Calculated properties

compound & space group & expt. & theory & result \\
\hline
CsCl-type RbBr & Pm$\bar{3}$m, no. 221 & RbBr (Fm-3m): band gap = 7.7 eV (single crystal) & LDA & theoretical lowest direct bandgap 4.428 eV \\
YAu2Sn & Fm-3m & - & PET-OMAD-S (machine-learned potential) & polycrystalline shear modulus in the Voigt-Reuss-Hill approximation 14.92 GPa; Young's modulus E in the Hill approximation 42.54 GPa; elastic stiffness coefficient c$_{11}$ 100.0 GPa; elastic stiffness coefficient c$_{12}$ 93.82 GPa; elastic stiffness coefficient c$_{44}$ 36.17 GPa; isotropic Poisson ratio (VRH) 0.426 \\